| Formula | Symmetry | Case | Functional | Remark | Result |
|---|---|---|---|---|---|
| In1 N1 | F-43m, cubic | Ni substitutional on In, 1 in 16 | MS-B86bl | doubtful | net spin magnetisation per cell 0.002 μB; highest spin magnetic moment among all atomic sites 0.001 μB |
| Ge1 Sc4 Te4 | C2/m, monoclinic | - | SG4 | - | density of electronic states g(E) within roughly 0.4 eV on either side of the Fermi level 0.192 states/eV per atom |
| Co1 Ir1 Zr1 | Imma, orthorhombic | - | DFT-r2SCAN | - | V/N 15 Å³ per atom |
| As4 Ge1 Hg1 Mg1 Pb1 | C2, monoclinic | - | DFT (LDA) | doubtful: it includes the strain energy of another functional's geometry | energy relative to the composition-weighted average of MgHgPb2As4 and MgHgGe2As4 in their I-4 forms 3.108 meV/atom |